Simulation summary

monoclinic HfO2 [P21/c], Ca on Hf's site next to N on O's site, charge -2, spin 1/2, on the O site with 4 Hf at a mean 2.20 Å, about C1 symmetry, nucleus: Hf with 6 O at 2.08 to 2.24 Å and 1 N at 2.19 Å, 2.19 Å from the atom with the most spin by DFT-HSE06 (remark: the isotropic part lacks core polarization) -> principal ¹⁷⁷Hf hyperfine value (smallest in size) -19.4 MHz, principal ¹⁷⁷Hf hyperfine value (middle in size) -20.0 MHz, principal ¹⁷⁷Hf hyperfine value (largest in size) -22.6 MHz